First-principles data

crystal & system & functional & remark & result \\
\hline
Ru(10-11) with an adsorbed PhEt layer & 1.59 nm² cell, PhEt: ethylbenzene & rev-vdW-DF2 & not checked against measurements; at best metastable in rev-vdW-DF2; a forced packing, past saturation & integral adsorption energy per adsorbate at 3.2 nm⁻² (negative if bound) -1.43 eV \\
platinum (111) surface with adsorbed AlCl & 1.29 nm² cell & RPBE//rev-vdW-DF2 & not checked against measurements & integral adsorption energy per adsorbate at 0.8 nm⁻² (negative if bound) -3.39 eV; integral adsorption energy per adsorbate at 3.1 nm⁻² (negative if bound) -3.34 eV; integral adsorption energy per adsorbate at 4.7 nm⁻² (negative if bound) -3.29 eV; integral adsorption energy per adsorbate at 6.2 nm⁻² (negative if bound) -3.18 eV; integral adsorption energy per adsorbate at 7.8 nm⁻² (negative if bound) -3.08 eV; integral adsorption energy per adsorbate at 10.9 nm⁻² (negative if bound) -2.48 eV \\